r2SCAN+rVV10 predicts that one H2O molecule in La2Si2O7 glass (most stable site in a single supercell, center 2.52 Å from the nearest unperturbed host atom, shortest guest–host distance d(H–O) = 1.66 Å, static) (remark: a learned potential made the glass; for the intact gas, which may also react with the glass) has a sum of the net Bader charges of the molecule's atoms of -0.03 e, a length of the molecule's longest bond of 0.994 angstrom, a max. glass-atom displacement of 0.31 angstrom and a strain energy of the glass network of 0.30 eV.
r2SCAN+rVV10 gives one NH3 molecule in Si-rich a-SiN:H with 13 at.% H (Si52N56H16 model) (at one cell's bottleneck, in a ring of 10 Si and 6 N atoms, centred 1.33 Å from the nearest atom of the undisturbed glass, closest contact H to H 1.65 Å, at the transition state) (remark: the glass is a bond-switching model; for the intact gas, which may also react with the glass; a lower path may be missing) a sum of the net Bader charges of the molecule's atoms of -0.03 e, a length of the molecule's longest bond of 1.021 angstrom, a max. glass-atom displacement of 1.02 angstrom and a strain energy of the glass network of 1.19 eV.